Calculated properties

Q: What does DFT-r2SCAN give for ordered Mg0.25Zn0.75Se in Cm (Cm configuration, 46% heteroatomic pairs)?
A: The total energy with respect to the Cm configuration with 42% unlike-atom pairs is -1.318 meV/atom.

Q: What does N12 give for HgIn2PbI3Cl in P1 (P1 order with 40% unlike pairs) (remark: doubtful: it includes the strain energy of another functional's geometry)?
A: The total energy with respect to the Cm configuration with 42% unlike-atom pairs is 2.981 meV/atom.